Calculated properties

MACE-MPA-0 (machine-learned potential) run on UV2 [Fd-3m], +4.5% uniaxial strain along [001] finished: volume = 16.4 Å³ per atom
r²SCAN run on InB3NP3 [Pm] finished: mean distance from the In site to its first shell of neighbours = 2.669 Å
PBEsol run on Ba2TiSnO6 [Fm-3m] finished: formation energy = -2.77 eV per atom
PET-OMat-S (machine-learned potential) run on Sc2GeO4 [Fd-3m], at p = 16 GPa finished: volume = 12.2 Å³ per atom
HSE06 run on LiZrRhSn [F-43m] finished: calculated band gap = 1.82 eV
rev-vdW-DF2 run on HfSSe [C2/m], at p = 3 GPa finished: volume = 21.8 Å³ per atom
evGW0@PBEsol run on carborundum [P3m1] finished: calculated smallest direct gap = 3.514 eV; vs measured: SiC (cubic, F-43m): smallest direct gap = 6.0 eV (300 K)
MEAM (force field) run on Mn2FeCo [Imm2] finished: lowest optical phonon at the zone centre (negative if imaginary) = 89.24 cm⁻¹